Relaxed structures from a DFT study of these cases:
- a Ge dangling bond (backed by three Ge) with added F near the interface of GeO2 on Ge(001) (model 2)
- a Ge dangling bond (backed by three Ge) near the interface of GeO2 on Ge(001) (model 2)

They can include metastable forms and reference structures, such as a clean host or a free molecule. Learned potentials proposed many of the starting structures, and made any amorphous part.

A periodic cell (FGe124H3O64, charge -2), relaxed in r2SCAN:
192
Lattice="11.3532 0 0 0 11.3532 0 -0.3471 0.6245 28.2975" pbc="T T T"
O 11.152 2.578 0.043
Ge 4.609 4.369 0.076
O 6.2 8.205 0.051
O 0.672 8.409 0.136
Ge 7.672 1.72 0.191
O 3.994 9.813 0.294
O 9.897 10.21 0.841
O 9.58 4.579 0.984
Ge 5.236 8.998 1.304
Ge 2.949 5.73 1.425
Ge 5.883 2.876 1.533
Ge 11.1 9.058 1.518
Ge 8.424 5.766 1.643
Ge 8.749 11.38 1.614
Ge 2.272 0.808 1.738
Ge 0.416 2.487 1.72
Ge 1.404 4.448 2.837
Ge 4.165 7.328 2.835
Ge 9.839 7.367 2.841
Ge 6.943 10.187 2.789
Ge 4.22 1.686 2.945
Ge 1.327 10.266 2.985
Ge 9.967 1.546 3.103
Ge 7 4.419 3.07
Ge 11.273 5.887 4.222
Ge 5.599 0.203 4.321
Ge 5.567 5.935 4.346
Ge 2.744 8.727 4.284
Ge 8.337 8.718 4.253
Ge 8.489 3.02 4.403
Ge 2.817 3.132 4.365
Ge 11.291 0.157 4.551
Ge 1.313 7.3 5.707
Ge 4.189 10.128 5.742
Ge 7.013 1.616 5.773
Ge 1.408 1.659 5.798
Ge 4.168 4.53 5.81
Ge 9.915 4.484 5.755
Ge 7.02 7.311 5.764
Ge 9.762 10.083 5.782
Ge 8.437 5.861 7.148
Ge 2.781 0.194 7.177
Ge 8.393 0.177 7.202
Ge -0.056 3.05 7.186
Ge 5.584 3.053 7.171
Ge 2.709 5.908 7.189
Ge 5.576 8.708 7.172
Ge 11.21 8.661 7.154
Ge 1.297 10.127 8.541
Ge 4.173 1.626 8.612
Ge 9.851 1.612 8.587
Ge 1.33 4.46 8.64
Ge 7.004 4.468 8.588
Ge 4.16 7.299 8.605
Ge 9.832 7.25 8.62
Ge 6.982 10.124 8.627
Ge 8.401 3.022 9.973
Ge 5.557 5.846 10.029
Ge 2.701 8.711 9.955
Ge 8.383 8.656 10.019
Ge -0.102 11.525 10.012
Ge 5.568 11.558 10.022
Ge 2.74 3.023 10.052
Ge -0.118 5.836 10.051
Ge 6.978 1.655 11.43
Ge 9.783 4.407 11.444
Ge 1.331 7.291 11.411
Ge 4.117 10.115 11.376
Ge 9.827 10.075 11.415
Ge 1.314 1.591 11.473
Ge 4.159 4.437 11.503
Ge 6.957 7.265 11.486
Ge 8.34 11.483 12.741
Ge -0.11 8.645 12.836
Ge 5.452 8.682 12.83
Ge 5.572 3.02 12.938
Ge 11.188 2.989 12.864
Ge 8.359 5.798 12.887
Ge 2.725 5.895 12.86
Ge 2.761 11.497 12.851
Ge 9.737 1.48 14.186
Ge 1.238 4.517 14.221
Ge 1.364 10.032 14.236
Ge 6.887 10.14 14.171
Ge 4.217 1.485 14.328
Ge 9.869 7.179 14.257
Ge 6.955 4.454 14.435
Ge 4.087 7.303 14.379
Ge 2.675 3 15.43
Ge 8.21 8.534 15.388
Ge -0.073 11.474 15.509
Ge 8.349 2.865 15.632
Ge -0.153 5.816 15.821
Ge 5.791 6.235 15.825
Ge 2.651 8.669 15.835
Ge 5.584 11.392 15.844
O 7.051 7.443 16.161
F 3.704 4.113 16.364
Ge 1.146 1.755 16.815
O 8.786 9.379 16.827
Ge 10.043 3.967 16.968
Ge 7.025 1.548 17.173
Ge 10.353 10.053 17.248
Ge 1.034 7.432 17.307
Ge 4.041 10.064 17.317
O 5.256 6.168 17.531
O -0.002 2.908 17.559
O -0.049 8.711 17.914
O 5.948 2.692 18.076
Ge 2.581 0.519 18.344
O 9.172 4.23 18.499
O 9.961 11.181 18.544
O 4.513 8.876 18.6
O 1.669 6.626 18.779
Ge 5.276 7.321 18.849
Ge 8.327 11.766 18.899
O 7.282 10.331 18.99
O 3.325 1.98 19.097
Ge 4.978 2.354 19.483
O 1.582 10.994 19.511
O 6.778 7.695 19.699
O 4.383 6.362 20.039
Ge 9.878 4.184 20.085
O 5.589 0.861 20.18
H 8.469 1.123 20.244
O 10.794 5.668 20.3
Ge 1.187 5.875 20.282
Ge 7.27 9.244 20.333
O 10.885 2.791 20.442
O 1.909 4.271 20.545
O 5.142 3.58 20.704
O 8.855 9.066 21.024
O 8.502 3.939 21.122
Ge 5.032 5.239 21.201
Ge 1.106 11.255 21.158
Ge 0.982 3.028 21.393
O 10.752 11.074 21.404
O 1.732 1.479 21.622
O 1.585 6.852 21.681
O 6.354 9.982 21.66
Ge 5.708 11.595 21.798
O 6.548 5.793 21.863
O 1.821 9.941 22.038
Ge 9.745 9.943 22.255
Ge 7.914 4.89 22.446
O 4.006 8.278 22.353
O 3.9 5.351 22.529
O 4.195 11.314 22.613
O 6.506 1.483 22.711
Ge 3.011 6.842 22.689
Ge 3.343 9.824 22.848
O 9.247 5.906 22.922
O 0.515 3.61 22.974
O 10.425 8.608 23.146
O 8.783 10.966 23.305
O 7.471 3.91 23.808
Ge 9.383 7.38 23.835
O 7.735 7.984 23.983
Ge 6.728 2.387 24.181
O 0.621 11.087 24.219
O 2.651 6.957 24.401
H 1.328 10.439 24.387
Ge 0.921 3.294 24.639
O 2.995 9.745 24.581
O 2.568 2.716 24.748
Ge 8.473 11.239 25.003
O 5.333 2.828 25.115
O 7.864 1.517 25.177
O 10.271 7.115 25.296
O 5.139 8.142 25.313
O -0.129 2.143 25.436
O 0.723 4.844 25.378
Ge 3.388 8.215 25.383
Ge 6.844 8.508 25.402
O 7.149 10.23 25.566
Ge 0.124 11.785 25.735
Ge 3.818 2.768 25.962
O 9.864 11.14 26.065
Ge 10.807 5.721 26.179
O 9.399 4.731 26.502
O 7.568 7.582 26.69
O 3.855 1.316 26.944
O 2.58 8.168 26.906
O 3.524 4.169 26.971
O 1.287 11.373 26.973
H 6.664 1.868 27.208
O 5.381 6.127 27.592
O 0.209 6.378 27.596
Ge 2.691 11.821 27.978
Ge 9.193 3.913 28.052
Ge 6.632 7.255 28.145
Ge 1.348 7.633 28.084

A periodic cell (FGe124H3O64, charge -1, net moment 1 μB), relaxed in r2SCAN:
192
Lattice="11.3532 0 0 0 11.3532 0 -0.3471 0.6245 28.2975" pbc="T T T"
O 11.127 2.541 0.05
Ge 4.585 4.343 0.085
O 6.193 8.184 0.077
Ge 7.65 1.691 0.181
O 0.664 8.397 0.151
O 3.981 9.794 0.306
O 9.874 10.185 0.855
O 9.556 4.534 1.003
Ge 5.215 8.976 1.315
Ge 2.923 5.711 1.421
Ge 5.867 2.849 1.536
Ge 11.081 9.034 1.525
Ge 8.406 5.737 1.637
Ge 8.724 11.357 1.615
Ge 2.254 0.777 1.738
Ge 0.392 2.459 1.725
Ge 1.382 4.423 2.835
Ge 4.139 7.3 2.836
Ge 9.82 7.334 2.839
Ge 6.92 10.163 2.794
Ge 4.201 1.659 2.944
Ge 1.305 10.242 2.989
Ge 9.94 1.521 3.104
Ge 6.98 4.398 3.068
Ge 11.262 5.867 4.225
Ge 5.583 0.185 4.327
Ge 5.553 5.918 4.348
Ge 2.727 8.707 4.288
Ge 8.325 8.696 4.253
Ge 8.469 3.002 4.404
Ge 2.806 3.113 4.362
Ge 11.274 0.139 4.553
Ge 1.298 7.28 5.712
Ge 4.173 10.105 5.742
Ge 1.396 1.642 5.795
Ge 6.996 1.597 5.777
Ge 4.155 4.511 5.809
Ge 9.899 4.461 5.751
Ge 7.008 7.292 5.765
Ge 9.749 10.063 5.783
Ge 2.774 0.184 7.177
Ge 8.389 0.165 7.201
Ge -0.057 3.04 7.189
Ge 5.578 3.044 7.174
Ge 2.705 5.895 7.192
Ge 8.436 5.852 7.152
Ge 5.575 8.697 7.178
Ge 11.204 8.653 7.159
Ge 1.294 10.118 8.542
Ge 4.168 1.614 8.608
Ge 9.847 1.599 8.583
Ge 1.324 4.452 8.641
Ge 7.002 4.456 8.587
Ge 9.829 7.241 8.622
Ge 4.157 7.284 8.604
Ge 6.98 10.115 8.628
Ge 2.744 3.018 10.048
Ge 8.411 3.02 9.975
Ge 5.567 5.844 10.031
Ge 2.708 8.709 9.955
Ge 8.388 8.654 10.02
Ge -0.097 11.524 10.012
Ge 5.574 11.559 10.023
Ge -0.113 5.837 10.056
Ge 6.987 1.652 11.428
Ge 9.79 4.407 11.445
Ge 1.34 7.291 11.41
Ge 4.125 10.114 11.371
Ge 9.831 10.072 11.411
Ge 1.318 1.592 11.469
Ge 4.166 4.429 11.496
Ge 6.963 7.266 11.484
Ge 8.359 11.492 12.745
Ge -0.094 8.653 12.835
Ge 5.47 8.696 12.83
Ge 2.775 11.503 12.844
Ge -0.148 2.999 12.866
Ge 5.594 3.029 12.941
Ge 8.375 5.808 12.888
Ge 2.747 5.902 12.857
Ge 9.755 1.491 14.186
Ge 1.264 4.524 14.219
Ge 1.378 10.043 14.229
Ge 6.905 10.149 14.172
Ge 4.233 1.49 14.318
Ge 9.888 7.186 14.255
Ge 6.973 4.465 14.437
Ge 4.108 7.311 14.372
Ge 2.707 3.014 15.434
Ge 8.237 8.549 15.389
Ge -0.05 11.493 15.507
Ge 8.377 2.882 15.636
Ge -0.124 5.831 15.819
Ge 5.815 6.253 15.82
Ge 2.67 8.679 15.828
Ge 5.618 11.42 15.846
O 7.084 7.449 16.152
F 3.75 4.13 16.343
Ge 1.178 1.765 16.817
O 8.806 9.402 16.823
Ge 10.077 3.977 16.965
Ge 7.054 1.572 17.187
Ge 10.372 10.076 17.245
Ge 1.051 7.449 17.305
Ge 4.048 10.093 17.293
O 5.265 6.197 17.517
O 0.029 2.916 17.558
O -0.024 8.736 17.904
O 5.962 2.71 18.07
Ge 2.603 0.541 18.362
O 9.193 4.241 18.484
O 9.99 11.212 18.534
O 4.548 8.916 18.565
O 1.675 6.637 18.769
Ge 5.293 7.352 18.834
Ge 8.357 0.435 18.912
O 7.315 10.355 18.993
O 3.344 2.008 19.092
Ge 4.998 2.38 19.486
O 1.609 11.002 19.517
O 6.795 7.72 19.68
O 4.395 6.401 20.022
Ge 9.873 4.212 20.084
O 5.6 0.882 20.179
H 8.501 1.152 20.252
O 10.789 5.697 20.283
Ge 1.182 5.894 20.277
Ge 7.285 9.263 20.334
O 10.872 2.816 20.451
O 1.897 4.289 20.541
O 5.16 3.618 20.691
O 8.863 9.07 21.035
O 8.48 3.973 21.097
Ge 5.036 5.275 21.191
Ge 1.109 11.267 21.162
Ge 0.975 3.046 21.397
O 10.755 11.072 21.395
O 1.727 1.496 21.612
O 6.353 9.995 21.649
O 1.582 6.88 21.667
Ge 5.71 11.608 21.797
O 6.544 5.828 21.87
O 1.822 9.957 22.047
Ge 9.754 9.948 22.265
Ge 7.904 4.907 22.442
O 4.006 8.293 22.358
O 3.889 5.371 22.506
O 4.198 11.326 22.616
O 6.506 1.495 22.71
Ge 3.003 6.86 22.682
O 9.246 5.911 22.916
Ge 3.345 9.839 22.857
O 0.519 3.624 22.981
O 10.424 8.613 23.163
O 8.786 10.974 23.308
O 7.462 3.918 23.799
Ge 9.376 7.381 23.837
O 7.727 7.983 23.986
Ge 6.724 2.395 24.183
O 0.602 11.084 24.214
O 2.64 6.963 24.394
H 1.303 10.428 24.375
Ge 0.92 3.292 24.645
O 2.992 9.752 24.59
O 2.567 2.708 24.748
Ge 8.467 11.24 25.005
O 5.336 2.829 25.134
O 7.857 1.519 25.18
O 10.253 7.101 25.303
O 5.128 8.137 25.336
O -0.129 2.139 25.44
O 0.718 4.834 25.4
Ge 3.376 8.215 25.382
Ge 6.835 8.506 25.404
O 7.145 10.227 25.57
Ge 0.114 11.78 25.734
Ge 3.813 2.753 25.965
O 9.854 11.144 26.073
Ge 10.788 5.707 26.183
O 9.381 4.714 26.51
O 7.549 7.571 26.693
O 2.56 8.156 26.904
O 3.849 1.303 26.952
O 3.502 4.145 26.984
O 1.279 11.355 26.97
H 6.635 1.83 27.206
O 5.358 6.105 27.612
O 0.175 6.368 27.609
Ge 2.68 11.8 27.973
Ge 9.175 3.885 28.051
Ge 6.616 7.233 28.142
Ge 1.329 7.617 28.075

A periodic cell (FGe124H3O64), relaxed in r2SCAN:
192
Lattice="11.3532 0 0 0 11.3532 0 -0.3471 0.6245 28.2975" pbc="T T T"
O 11.111 2.51 0.058
Ge 4.568 4.323 0.092
O 6.196 8.168 0.102
Ge 7.635 1.667 0.171
O 0.662 8.39 0.164
O 3.974 9.781 0.318
O 9.861 10.166 0.869
O 9.539 4.495 1.018
Ge 5.202 8.959 1.324
Ge 2.902 5.698 1.415
Ge 5.857 2.827 1.537
Ge 11.069 9.014 1.532
Ge 8.396 5.714 1.63
Ge 8.706 11.341 1.616
Ge 2.244 0.752 1.74
Ge 0.375 2.438 1.731
Ge 1.367 4.406 2.833
Ge 4.121 7.278 2.836
Ge 9.808 7.308 2.837
Ge 6.906 10.145 2.798
Ge 4.19 1.638 2.944
Ge 1.291 10.222 2.993
Ge 9.92 1.501 3.106
Ge 6.967 4.381 3.064
Ge 11.255 5.851 4.228
Ge 5.573 0.171 4.331
Ge 5.543 5.904 4.349
Ge 2.715 8.689 4.291
Ge 8.318 8.677 4.252
Ge 8.454 2.988 4.405
Ge 2.799 3.099 4.359
Ge 11.262 0.126 4.556
Ge 9.887 4.443 5.747
Ge 1.287 7.265 5.715
Ge 4.161 10.087 5.741
Ge 1.388 1.63 5.792
Ge 6.985 1.583 5.78
Ge 4.147 4.496 5.808
Ge 7 7.277 5.765
Ge 9.74 10.047 5.783
Ge 2.769 0.177 7.177
Ge -0.058 3.032 7.191
Ge 5.574 3.037 7.177
Ge 8.436 5.846 7.155
Ge 2.703 5.884 7.195
Ge 11.199 8.646 7.164
Ge 5.576 8.688 7.183
Ge 8.387 11.508 7.201
Ge 1.292 10.112 8.542
Ge 4.165 1.605 8.606
Ge 9.844 1.589 8.58
Ge 1.32 4.445 8.641
Ge 7.002 4.446 8.585
Ge 9.828 7.234 8.625
Ge 4.155 7.273 8.603
Ge 6.98 10.109 8.629
Ge 2.748 3.015 10.046
Ge 8.418 3.019 9.977
Ge 5.576 5.843 10.031
Ge 2.714 8.708 9.955
Ge 8.392 8.654 10.022
Ge -0.092 11.524 10.012
Ge 5.58 11.558 10.024
Ge -0.108 5.838 10.061
Ge 6.996 1.649 11.426
Ge 9.796 4.407 11.446
Ge 1.348 7.291 11.409
Ge 4.131 10.114 11.367
Ge 9.835 10.07 11.407
Ge 1.322 1.592 11.464
Ge 4.173 4.423 11.488
Ge 6.968 7.265 11.483
Ge 8.375 11.499 12.749
Ge -0.08 8.661 12.835
Ge 5.483 8.705 12.829
Ge 2.787 11.51 12.838
Ge -0.134 3.005 12.868
Ge 5.612 3.036 12.942
Ge 8.387 5.815 12.891
Ge 2.765 5.908 12.854
Ge 9.771 1.499 14.188
Ge 1.286 4.528 14.215
Ge 1.391 10.053 14.224
Ge 6.916 10.154 14.171
Ge 4.246 1.495 14.31
Ge 9.903 7.192 14.251
Ge 6.987 4.471 14.44
Ge 4.125 7.318 14.368
Ge 2.732 3.026 15.437
Ge 8.257 8.561 15.387
Ge -0.028 11.508 15.507
Ge 8.399 2.892 15.642
Ge -0.102 5.839 15.815
Ge 5.835 6.266 15.819
Ge 2.684 8.69 15.825
Ge 5.644 11.44 15.848
O 7.118 7.445 16.145
F 3.785 4.146 16.323
Ge 1.204 1.773 16.822
O 8.816 9.435 16.809
Ge 10.105 3.983 16.963
Ge 7.076 1.587 17.2
Ge 10.386 10.095 17.242
Ge 1.062 7.461 17.299
Ge 4.055 10.117 17.28
O 5.269 6.221 17.506
O 0.053 2.921 17.559
O -0.018 8.746 17.89
O 5.971 2.721 18.062
Ge 2.621 0.556 18.379
O 9.209 4.252 18.467
O 4.573 8.945 18.541
O 10.012 11.238 18.522
O 1.678 6.646 18.757
Ge 5.303 7.374 18.828
Ge 8.38 0.449 18.926
O 7.346 10.367 18.999
O 3.361 2.026 19.093
Ge 5.016 2.399 19.489
O 1.627 11.007 19.521
O 6.805 7.736 19.669
O 4.398 6.427 20.009
Ge 9.861 4.241 20.083
O 5.619 0.899 20.176
H 8.527 1.174 20.26
O 10.779 5.727 20.264
Ge 1.173 5.911 20.27
Ge 7.298 9.271 20.34
O 10.848 2.842 20.466
O 1.879 4.302 20.532
O 5.175 3.646 20.681
O 8.447 4.015 21.066
O 8.867 9.064 21.05
Ge 5.032 5.301 21.186
Ge 1.106 11.276 21.164
Ge 0.96 3.064 21.399
O 10.752 11.069 21.384
O 1.714 1.512 21.6
O 6.352 10.003 21.644
O 1.573 6.904 21.652
Ge 5.711 11.616 21.794
O 6.527 5.855 21.89
O 1.817 9.97 22.055
Ge 9.76 9.95 22.276
Ge 7.89 4.923 22.438
O 4.001 8.303 22.358
O 3.867 5.383 22.485
O 4.193 11.338 22.601
O 6.505 1.501 22.712
Ge 2.99 6.875 22.674
O 9.242 5.916 22.91
Ge 3.343 9.85 22.857
O 0.523 3.639 22.989
O 10.425 8.618 23.18
O 8.788 10.98 23.311
O 7.461 3.921 23.792
Ge 9.371 7.381 23.838
O 7.721 7.982 23.988
Ge 6.724 2.4 24.184
O 0.589 11.087 24.21
O 2.627 6.971 24.387
H 1.286 10.425 24.365
Ge 0.921 3.291 24.65
O 2.995 9.761 24.591
O 2.565 2.699 24.75
Ge 8.461 11.241 25.008
O 5.339 2.829 25.147
O 7.852 1.521 25.185
O 10.239 7.089 25.308
O -0.13 2.139 25.445
O 0.718 4.827 25.422
O 5.119 8.134 25.356
Ge 3.367 8.219 25.378
Ge 6.827 8.505 25.403
O 7.142 10.225 25.575
Ge 0.106 11.778 25.733
Ge 3.811 2.742 25.966
O 9.847 11.146 26.081
Ge 10.776 5.697 26.185
O 9.37 4.7 26.518
O 7.536 7.561 26.693
O 2.545 8.152 26.9
O 3.847 1.294 26.961
O 3.487 4.127 26.994
O 1.273 11.344 26.968
H 6.613 1.793 27.206
O 5.34 6.09 27.632
O 0.149 6.365 27.618
Ge 9.164 3.861 28.05
Ge 2.674 11.783 27.967
Ge 6.606 7.217 28.139
Ge 1.315 7.607 28.064

A periodic cell (FGe124H3O64), relaxed in r2SCAN:
192
Lattice="11.3532 0 0 0 11.3532 0 -0.3471 0.6245 28.2975" pbc="T T T"
O 11.115 2.519 0.064
Ge 4.576 4.328 0.094
O 6.201 8.175 0.106
Ge 7.637 1.675 0.176
O 0.677 8.398 0.161
O 3.972 9.776 0.316
O 9.867 10.173 0.869
O 9.542 4.503 1.024
Ge 5.206 8.965 1.328
Ge 2.906 5.708 1.406
Ge 5.862 2.837 1.546
Ge 11.078 9.02 1.528
Ge 8.4 5.723 1.637
Ge 8.712 11.347 1.616
Ge 2.251 0.763 1.746
Ge 0.379 2.448 1.737
Ge 1.372 4.421 2.833
Ge 4.117 7.288 2.835
Ge 9.812 7.321 2.841
Ge 6.909 10.158 2.802
Ge 4.193 1.652 2.954
Ge 1.292 10.232 2.996
Ge 9.921 1.51 3.108
Ge 6.969 4.394 3.073
Ge 11.259 5.864 4.233
Ge 5.578 0.184 4.339
Ge 2.716 8.701 4.296
Ge 8.321 8.692 4.257
Ge 8.457 2.997 4.411
Ge 2.801 3.116 4.366
Ge 5.537 5.917 4.35
Ge 11.261 0.136 4.56
Ge 1.289 7.279 5.724
Ge 4.16 10.102 5.746
Ge 1.385 1.646 5.793
Ge 6.988 1.596 5.792
Ge 4.149 4.511 5.821
Ge 9.888 4.456 5.751
Ge 6.987 7.298 5.762
Ge 9.741 10.06 5.795
Ge 8.42 5.863 7.139
Ge 2.769 0.197 7.178
Ge 8.386 0.166 7.218
Ge -0.057 3.046 7.199
Ge 5.578 3.051 7.192
Ge 2.705 5.903 7.208
Ge 5.572 8.709 7.196
Ge 11.202 8.661 7.177
Ge 1.3 10.133 8.55
Ge 4.162 1.62 8.615
Ge 9.844 1.605 8.593
Ge 7.005 4.473 8.595
Ge 9.8 7.246 8.609
Ge 4.153 7.294 8.623
Ge 1.322 4.459 8.651
Ge 6.972 10.131 8.653
Ge 8.422 3.047 9.988
Ge 11.204 5.845 10.036
Ge 2.716 8.737 9.977
Ge 8.383 8.66 10.03
Ge -0.084 11.543 10.021
Ge 5.562 0.228 10.054
Ge 2.761 3.038 10.06
Ge 5.577 5.864 10.051
Ge 6.971 1.716 11.437
Ge 1.278 7.314 11.359
Ge 4.144 10.12 11.421
Ge 9.828 10.086 11.397
Ge 1.337 1.613 11.472
Ge 9.81 4.406 11.477
Ge 4.169 4.459 11.518
Ge 6.971 7.276 11.513
Ge 8.377 11.555 12.696
Ge 2.677 5.941 12.785
Ge -0.098 8.679 12.837
Ge -0.089 3.024 12.904
Ge 8.401 5.827 12.914
Ge 5.52 8.721 12.894
Ge 2.792 11.545 12.866
Ge 5.613 3.102 13.02
Ge 9.8 1.479 14.16
Ge 1.363 10.085 14.222
Ge 6.971 10.241 14.164
Ge 1.328 4.553 14.266
Ge 9.909 7.191 14.269
Ge 3.943 7.393 14.289
Ge 4.247 1.535 14.353
Ge 7.097 4.465 14.533
O 4.581 6.127 15.368
Ge 8.259 8.595 15.361
Ge 2.709 3.003 15.536
Ge -0.122 11.432 15.527
Ge 8.466 2.829 15.644
O 6.796 7.672 15.73
Ge -0.097 5.836 15.843
Ge 2.635 8.748 15.827
Ge 5.657 11.461 15.848
Ge 6.108 6.126 16.278
F 3.632 3.896 16.741
Ge 1.164 1.672 16.821
O 8.807 9.161 16.942
Ge 10.152 3.93 16.974
Ge 7.091 1.588 17.215
Ge 1.067 7.465 17.313
Ge 10.323 9.998 17.277
Ge 4.128 10.057 17.258
O 0.078 2.864 17.607
O 0.021 8.751 17.957
O 6.013 2.744 18.088
Ge 2.655 0.486 18.371
O 9.209 4.232 18.445
O 4.705 8.775 18.376
O 9.977 11.19 18.517
Ge 5.582 7.237 18.601
O 1.688 6.624 18.751
Ge 8.359 0.426 18.946
O 7.331 10.338 19.003
O 3.39 1.95 19.098
Ge 5.035 2.359 19.491
O 1.643 10.971 19.525
O 4.606 6.177 19.648
O 6.893 7.686 19.706
Ge 9.83 4.241 20.075
O 5.679 0.869 20.162
O 10.744 5.732 20.234
H 8.534 1.136 20.282
Ge 1.138 5.901 20.251
Ge 7.322 9.247 20.351
O 10.793 2.842 20.508
O 1.828 4.287 20.497
O 5.183 3.561 20.729
O 8.389 4.047 21.021
Ge 5.069 5.266 21.064
O 8.9 9.081 21.051
Ge 1.109 11.274 21.153
Ge 0.933 3.06 21.398
O 10.754 11.089 21.389
O 1.703 1.516 21.58
O 1.535 6.912 21.624
O 6.372 9.975 21.656
Ge 5.733 11.592 21.785
O 6.488 5.848 21.898
O 1.793 9.97 22.068
O 3.831 5.408 22.283
O 3.99 8.306 22.266
Ge 9.78 9.96 22.286
Ge 7.867 4.93 22.426
O 4.183 11.33 22.536
Ge 2.983 6.884 22.603
O 6.516 1.46 22.73
Ge 3.345 9.842 22.817
O 9.229 5.918 22.882
O 0.539 3.648 22.995
O 10.438 8.617 23.184
O 8.805 10.982 23.323
O 7.478 3.906 23.774
Ge 9.378 7.375 23.823
O 7.73 7.976 23.984
Ge 6.731 2.392 24.182
O 0.593 11.076 24.219
O 2.682 6.935 24.329
H 1.294 10.418 24.365
O 3.022 9.735 24.553
Ge 0.931 3.289 24.654
O 2.575 2.697 24.755
Ge 8.469 11.243 25.017
O 5.346 2.833 25.14
O 7.856 1.522 25.195
O 10.247 7.07 25.288
O 5.135 8.115 25.345
Ge 3.383 8.192 25.341
O -0.122 2.135 25.442
O 0.73 4.819 25.439
Ge 6.84 8.501 25.401
O 7.148 10.221 25.574
Ge 0.114 11.775 25.74
Ge 3.823 2.743 25.969
O 9.853 11.148 26.092
Ge 10.778 5.69 26.186
O 9.371 4.698 26.522
O 7.546 7.566 26.698
O 2.529 8.13 26.846
O 3.859 1.297 26.968
O 3.503 4.131 26.993
O 1.284 11.35 26.973
H 6.612 1.809 27.21
O 5.349 6.096 27.635
O 0.137 6.377 27.617
Ge 1.32 7.611 28.046
Ge 2.683 11.789 27.974
Ge 9.166 3.867 28.058
Ge 6.614 7.225 28.144
